Q: What does LAK give for TiPtSi2 in Pmmm (ε_[010] = -3.6%, uniaxial)?
A: The DOS within ~0.4 eV of EF is 0.502 states/eV per atom.

Task: estimate the optB88-vdW result for TiW2MoS8 in P3m1 (ε = +3% along [11-20], all other strain components zero) (remark: doubtful).
Answer: DOS within ~0.4 eV of EF 0.142 states/eV per atom

Task: estimate the PBEsol result for an isolated sheet of NiO.
Answer: DOS within ~0.4 eV of EF 0.963 states/eV per atom, spin polarization ratio near the Fermi energy -49.17 % and highest spin moment of any atom 0.844 μB

Task: estimate the PBE+U result for VNbO4 in Cmmm (spins ferromagnetic).
Answer: DOS within ~0.4 eV of EF 0.375 states/eV per atom, spin polarization ratio near the Fermi energy 75.87 % and highest spin moment of any atom 1.648 μB

Q: What does rVV10 give for ordered SnSSe0.5Te0.5 in P3m1?
A: The DOS within ~0.4 eV of EF is 0.532 states/eV per atom.

Task: estimate the r2SCAN result for W2SeTe3 in P21/m.
Answer: DOS within ~0.4 eV of EF 0.219 states/eV per atom

Q: What does GFN1-xTB (tight binding) give for W6ZnSiSe6 in P-6 (ε_[0001] = +0.75%, uniaxial)?
A: The DOS within ~0.4 eV of EF is 0.113 states/eV per atom, the elastic strain energy is 1.047 meV atom⁻¹ and the σ_uniaxial (tensile > 0) is 2.209 GPa.

Q: What does PBEsol give for Ta4CN in P312?
A: The DOS within ~0.4 eV of EF is 0.320 states/eV per atom and the ΔE vs. P31m order is -15.67 meV atom⁻¹.

Task: estimate the vdW-DF result for Ge2As2Te5 in P3m1 (P3m1 order with 29% unlike pairs).
Answer: DOS within ~0.4 eV of EF 0.157 states/eV per atom

Q: What does MS2 give for Ti5Sn3 in P63/mcm?
A: The DOS within ~0.4 eV of EF is 0.802 states/eV per atom.

Task: estimate the PBEsol result for ordered Hf0.5Zr0.5NbO4 in P2.
Answer: DOS within ~0.4 eV of EF 0.448 states/eV per atom

Task: estimate the r2SCAN result for ordered Ta0.5Nb0.5N in P3m1 (pressurized to 2.5 GPa).
Answer: DOS within ~0.4 eV of EF 0.267 states/eV per atom

Task: estimate the PBE result for CrMoN2 in P3m1 (ε_[1-100] = -1%, uniaxial).
Answer: DOS within ~0.4 eV of EF 0.535 states/eV per atom, elastic strain energy 1.176 meV atom⁻¹ and σ_uniaxial (tensile > 0) -4.520 GPa

Task: estimate the r2SCAN result for HfZrH4 in Fd-3m.
Answer: DOS within ~0.4 eV of EF 0.334 states/eV per atom and ΔE vs. R-3m order 4.202 meV atom⁻¹

Task: estimate the optB88-vdW result for Ta3VS10 in Pmm2 (pressurized to 2 GPa).
Answer: DOS within ~0.4 eV of EF 0.459 states/eV per atom

Task: estimate the WC result for Ti3AlC2 in P63/mmc (+3% uniaxial strain along [0001], other dimensions held).
Answer: DOS within ~0.4 eV of EF 0.346 states/eV per atom, elastic strain energy 10.37 meV atom⁻¹ and σ_uniaxial (tensile > 0) 8.514 GPa

Task: estimate the PBE result for ordered W0.75Mo0.25Si2 in P2/m (ε = +2.4% along [001], all other strain components zero).
Answer: DOS within ~0.4 eV of EF 0.137 states/eV per atom

Q: What does WC give for MoTe2 in Pa-3?
A: The DOS within ~0.4 eV of EF is 0.619 states/eV per atom, the spin polarization ratio near the Fermi energy is -47.51 % and the highest spin moment of any atom is 2.422 μB.

Task: estimate the PBE result for MoNb5N6 in P-6m2.
Answer: DOS within ~0.4 eV of EF 0.305 states/eV per atom

Task: estimate the LDA result for CoNiGeSi in Pm ((001) in-plane biaxial strain of +2%, no out-of-plane cell relaxation).
Answer: DOS within ~0.4 eV of EF 0.404 states/eV per atom, elastic strain energy 12.77 meV atom⁻¹ and mean in-plane stress σ∥ (positive = tensile) 8.148 GPa

Q: What does LDA give for NbSiC2 in P3m1 (-0.8% (0001) biaxial strain)?
A: The DOS within ~0.4 eV of EF is 0.381 states/eV per atom.

Task: estimate the r2SCAN+D3(BJ)+SOC result for δ-MoN in P63mc (+0.75% (0001) biaxial strain).
Answer: DOS within ~0.4 eV of EF 0.364 states/eV per atom

Task: estimate the RPBE result for ordered Zr0.25Ti1.75N in Amm2 (ε_[001] = -2%, uniaxial).
Answer: DOS within ~0.4 eV of EF 0.541 states/eV per atom, elastic strain energy 5.558 meV atom⁻¹ and σ_uniaxial (tensile > 0) -6.997 GPa

Q: What does PBEsol give for ordered Ta0.5Nb0.5BiO5 in Pm?
A: The DOS within ~0.4 eV of EF is 0.202 states/eV per atom.

Task: estimate the LDA result for ordered SnS0.25Se1.5Te0.25 in Pm (constrained to the Mo4SSe6Te lattice).
Answer: DOS within ~0.4 eV of EF 0.456 states/eV per atom

Task: estimate the PBEsol result for CrOsO6 in P4/mbm (-1% (001) biaxial strain).
Answer: DOS within ~0.4 eV of EF 0.446 states/eV per atom, elastic strain energy 2.301 meV atom⁻¹ and mean in-plane stress σ∥ (positive = tensile) -2.719 GPa

Task: estimate the rev-vdW-DF2 result for Sr2Hf2Pb2Bi in Cc.
Answer: DOS within ~0.4 eV of EF 0.723 states/eV per atom

Task: estimate the r2SCAN result for La2NiIn5Ga5 in I-4m2 (+1.6% biaxial strain in the (001) plane).
Answer: DOS within ~0.4 eV of EF 0.325 states/eV per atom

Task: estimate the PBE result for CdHgNi4O8 in F-43m.
Answer: DOS within ~0.4 eV of EF 0.517 states/eV per atom, spin polarization ratio near the Fermi energy 73.63 % and highest spin moment of any atom 0.733 μB

Q: What does PBEsol give for Ga3Al2InSb6 in Cm (ε = +1.6% along [100], all other strain components zero)?
A: The DOS within ~0.4 eV of EF is 0.408 states/eV per atom.

Q: What does optB88-vdW give for HfTi4NbC6 in P3m1?
A: The DOS within ~0.4 eV of EF is 0.217 states/eV per atom.

Q: What does WC give for Ru4Pt2NiAl7 in P4mm (-2.4% uniaxial strain along [110], other dimensions held)?
A: The DOS within ~0.4 eV of EF is 0.440 states/eV per atom.